{"compound": "Ca1 Cu1 O6 Pt2", "space_group": "Cmmm", "system": "temperature: 300, mass of: Cu, mass: 195.0", "method": "Boltzmann equation in r2SCAN, with Cu's mass set to 195", "remark": "without scattering by spins", "lattice thermal conductivity along b at 300 K by the Boltzmann equation in r2SCAN, with one element's mass changed [W/(m K)]": 22.77, "lattice thermal conductivity along c at 300 K by the Boltzmann equation in r2SCAN, with one element's mass changed [W/(m K)]": 44.31}
{"compound": "Al1 B1 Be1", "space_group": "F-43m", "system": "temperature: 300, grain: 20, mass of: Al, mass: 120.0", "method": "Boltzmann equation in r2SCAN+rVV10, with Al's mass set to 120", "remark": "without scattering by electrons", "lattice thermal conductivity along b at 300 K by the Boltzmann equation in r2SCAN, with one element's mass changed [W/(m K)]": 27.57, "lattice thermal conductivity along c at 300 K by the Boltzmann equation in r2SCAN, with one element's mass changed [W/(m K)]": 27.57, "mean lattice thermal conductivity in grains of 20 nm at 300 K by the Boltzmann equation in r2SCAN, with one element's mass changed [W/(m K)]": 7.16}
{"compound": "Rb2Tl2HgMn5Te8", "space_group": "P21212", "system": "temperature: 300, mass of: Hg, mass: 54.9", "method": "Boltzmann equation in r2SCAN+rVV10, with Hg's mass set to 54.9", "remark": "without scattering by spins", "lattice thermal conductivity along b at 300 K by the Boltzmann equation in r2SCAN, with one element's mass changed [W/(m K)]": 0.29, "lattice thermal conductivity along c at 300 K by the Boltzmann equation in r2SCAN, with one element's mass changed [W/(m K)]": 0.16}